| Formula | Space group | System | Functional | Remark | Result |
|---|---|---|---|---|---|
| dihafnium silicide | I4/mcm, No. 140 | Pd_{Hf}, 1/16 substitution | DFT-r2SCAN | - | density of states within about 0.4 eV of the Fermi energy 0.526 states/eV per atom |
| β-CuPd | - | - | DFT-PBEsol | - | density of states within about 0.4 eV of the Fermi energy 1.122 states/eV per atom |
| In₆YCa | P4/mmm, No. 123 | Sr_{Y}, 1/4 substitution | HISS | - | density of states within about 0.4 eV of the Fermi energy 0.392 states/eV per atom |
| Ag₂TeS | Cmc2₁, No. 36 | neutral Hᵢ, periodic cell with 32 atoms | DFT-HSE06 | - | density of states within about 0.4 eV of the Fermi energy 0.145 states/eV per atom |
| CaNbRh | P4/nmm | Zr substituting for Ca, 1 in 8 | DFT (LDA) | - | density of states within about 0.4 eV of the Fermi energy 0.804 states/eV per atom |
| Zr₂Hf₄CN₅ | C2/m, No. 12 | neutral C_{N} (site 3 of 3), periodic cell with 36 atoms | DFT-r2SCAN | - | density of states within about 0.4 eV of the Fermi energy 0.261 states/eV per atom |
| Ca2NbPt3Ge4 | P-4m2 | neutral Pt-on-Ge antisite (site 2 of 3), 30-atom cell | DFT-r2SCAN | - | density of states within about 0.4 eV of the Fermi energy 0.481 states/eV per atom |
| VHf₂Te₆ | P-1, No. 2 | Fe_{V}, 1/4 substitution | r²SCAN+rVV10 | - | density of states within about 0.4 eV of the Fermi energy 0.404 states/eV per atom; spin polarization near E_F 37.06 %; total magnetization of the cell 7.717 Bohr magnetons; maximum local spin moment 2.696 Bohr magnetons |
| Cu₅Mo | P4/mmm, No. 123 | Pd_{Cu} (site 2 of 3), 1/45 substitution | DFT-PBEsol | doubtful | density of states within about 0.4 eV of the Fermi energy 0.482 states/eV per atom |
| Ga₃AgTi₄ | P4/mmm, No. 123 | - | DFT-PBEsol | - | density of states within about 0.4 eV of the Fermi energy 0.825 states/eV per atom |
| CrCo₂S₄ | P-42m, No. 111 | - | rVV10 | - | density of states within about 0.4 eV of the Fermi energy 0.742 states/eV per atom; spin polarization near E_F 18.88 %; VRH shear modulus G 15.49 GPa; aggregate Young's modulus Y (VRH) 40.75 GPa; single-crystal elastic constant C11 126.6 GPa; single-crystal elastic constant C12 16.00 GPa |
| TiWZr₂Te₈ | P-1, No. 2 | Sc_{Zr}, 1/6 substitution | r²SCAN+SOC | - | density of states within about 0.4 eV of the Fermi energy 0.493 states/eV per atom |
| Mo₃As₂P | R32, No. 155 | - | MS0 | - | density of states within about 0.4 eV of the Fermi energy 0.406 states/eV per atom; mixing energy relative to MoP and MoAs in the P-6m2 structure 14.64 meV per atom |
| In₂CuPd₉ | P4/mmm, No. 123 | neutral In_{Pd} (site 1 of 4), periodic cell with 24 atoms | rVV10 | - | density of states within about 0.4 eV of the Fermi energy 0.755 states/eV per atom |
| MoTi₂ | I4/mmm, No. 139 | Zr_{Ti}, 1/18 substitution | DFT-PBEsol | - | density of states within about 0.4 eV of the Fermi energy 1.450 states/eV per atom |
| Sc₈P₃S₄O | R-3m, No. 166 | C_{P}, 1/6 substitution | rev-vdW-DF2 | - | density of states within about 0.4 eV of the Fermi energy 0.381 states/eV per atom |
| Al₆Rh₂CoRu₃ | Cmmm, No. 65 | Pt_{Co}, 1/4 substitution | DFT-PBEsol | doubtful: it relaxed to a cell whose proportions differ from the given one's by over 8% | density of states within about 0.4 eV of the Fermi energy 0.469 states/eV per atom |
| PtTe | R-3m, No. 166 | Sn_{Pt}, doped with 25% tin | DFT (LDA) | - | density of states within about 0.4 eV of the Fermi energy 0.567 states/eV per atom |
| ZnNi₄Ca₂P₃ | P-4m2, No. 115 | neutral Cᵢ, periodic cell with 30 atoms | rev-vdW-DF2 | - | density of states within about 0.4 eV of the Fermi energy 0.462 states/eV per atom |
| Rh₂Ru₂Mn₂SiGe | P-4m2, No. 115 | - | v2-sregTM | - | density of states within about 0.4 eV of the Fermi energy 0.506 states/eV per atom; spin polarization near E_F 92.08 %; maximum local spin moment 3.449 Bohr magnetons |
| AlGa₃Cu₄Sc₂ | P-4m2, No. 115 | Ge_{Al}, 1/4 substitution | r²SCAN+rVV10 | - | density of states within about 0.4 eV of the Fermi energy 0.457 states/eV per atom |
| BiAg₄Ba₂As₃ | P-4m2, No. 115 | neutral Agᵢ, periodic cell with 30 atoms | DFT-PBEsol | - | density of states within about 0.4 eV of the Fermi energy 0.228 states/eV per atom |
| Ga₂CoFe₄ | R-3m, No. 166 | Zn_{Fe} (next to 3 Co, 7 Fe and 4 Ga), 1/16 substitution | DFT-PBEsol | - | density of states within about 0.4 eV of the Fermi energy 0.788 states/eV per atom; spin polarization near E_F -12.19 %; total magnetization of the cell 32.95 Bohr magnetons; maximum local spin moment 2.280 Bohr magnetons |
| Ti₃Zr₂Hf₂N₇ | R3m, No. 160 | O_{N} (site 2 of 7), doped with 14.3% oxygen | r²SCAN+rVV10 | - | density of states within about 0.4 eV of the Fermi energy 0.380 states/eV per atom |
| Nb3C2 | R-3c | neutral Nb vacancy, 40-atom cell | DFT-HSE06 | - | density of states within about 0.4 eV of the Fermi energy 0.323 states/eV per atom |
| molybdenum phosphide | P3m1, No. 156 | Br_{P}, 1/18 substitution | optPBE-vdW | - | density of states within about 0.4 eV of the Fermi energy 0.422 states/eV per atom |
| chromium gallium carbide MAX phase | P6₃/mmc, No. 194 | Re_{Ga}, 1/8 substitution | r²SCAN+rVV10 | doubtful | density of states within about 0.4 eV of the Fermi energy 0.732 states/eV per atom; spin polarization near E_F 43.40 %; total magnetization of the cell 23.9 Bohr magnetons; maximum local spin moment 1.724 Bohr magnetons |
| sudovikovite (platinum diselenide) | - | Hf_{Pt}, 1/9 substitution | DFT-PBEsol | - | density of states within about 0.4 eV of the Fermi energy 0.143 states/eV per atom |
| Mo₁₁CrTa₈C₈N₁₂ | P3m1, No. 156 | - | OFR2 | - | density of states within about 0.4 eV of the Fermi energy 0.246 states/eV per atom |
| L12 Pd₃Fe | - | Ni_{Fe}, doped with 12.5% nickel | HISS | doubtful: the cells may be in different spin or electronic states, so their differences needn't come from the stated change | density of states within about 0.4 eV of the Fermi energy 0.293 states/eV per atom; spin polarization near E_F -17.31 %; total magnetization of the cell 34.95 Bohr magnetons; maximum local spin moment 3.889 Bohr magnetons |
| Ge₂Si₅C₅ | P3m1, No. 156 | - | r²SCAN+rVV10 | - | density of states within about 0.4 eV of the Fermi energy 0.100 states/eV per atom |
| GdAgGe | P-62m | - | DFT-r2SCAN | - | density of states within about 0.4 eV of the Fermi energy 0.177 states/eV per atom; spin polarization near E_F 8.91 %; maximum local spin moment 7.092 Bohr magnetons |